Simulation summary

CsH₃Zn (No. 14) | r²SCAN shifted to the HSE06 gap | refractive index at long wavelengths: 1.71 | electronic permittivity: 2.91 | refractive index at 589 nm: 1.75 | birefringence at long wavelengths: 0.013 | birefringence at 589 nm: 0.018 | Abbe number: 25
AuBiS₂ (No. 8) | r²SCAN+rVV10 shifted to the HSE06 gap | refractive index at long wavelengths: 3.33 | electronic permittivity: 11.1 | refractive index at 589 nm: 4.24 | birefringence at long wavelengths: 0.467 | birefringence at 589 nm: 0.892 | onset of direct absorption at 1 per μm: 1.75 eV
Cd₂O₇P₂ (No. 2) | r²SCAN shifted to the HSE06 gap | refractive index at long wavelengths: 1.72 | electronic permittivity: 2.95 | refractive index at 589 nm: 1.73 | birefringence at long wavelengths: 0.022 | birefringence at 589 nm: 0.023 | Abbe number: 63
CsF₆KPt (No. 163) | r²SCAN shifted to the HSE06 gap+SOC | refractive index at long wavelengths: 1.46 | electronic permittivity: 2.14 | refractive index at 589 nm: 1.47 | birefringence at long wavelengths: 0.008 | birefringence at 589 nm: 0.008 | Abbe number: 56
FeGeMoO₆ (No. 102) | r²SCAN+U shifted to the HSE06 gap | refractive index at long wavelengths: 2.48 | electronic permittivity: 6.15 | refractive index at 589 nm: 2.74 | birefringence at long wavelengths: 0.126 | birefringence at 589 nm: 0.148 | onset of direct absorption at 1 per μm: 2.41 eV
O₆Sb₂W (No. 2) | r²SCAN shifted to the HSE06 gap | refractive index at long wavelengths: 2.30 | electronic permittivity: 5.30 | refractive index at 589 nm: 2.42 | birefringence at long wavelengths: 0.180 | birefringence at 589 nm: 0.231 | onset of direct absorption at 1 per μm: 3.26 eV [experiment: O6Sb2W (tungstibite, P21212): refractive index = 2.58 (single crystal, at 589 nm, greatest principal value)]
Zn2NF (I-42d) | r²SCAN shifted to the HSE06 gap | refractive index at long wavelengths: 2.03 | electronic permittivity: 4.13 | refractive index at 589 nm: 2.17 | birefringence at long wavelengths: 0.011 | birefringence at 589 nm: 0.058 | onset of direct absorption at 1 per μm: 2.45 eV
Cu2MnGeSe4 (I-42m) | r²SCAN shifted to the HSE06 gap | refractive index at long wavelengths: 3.00 | electronic permittivity: 9.03 | refractive index at 589 nm: 3.40 | birefringence at long wavelengths: 0.148 | birefringence at 589 nm: 0.464 | onset of direct absorption at 1 per μm: 1.19 eV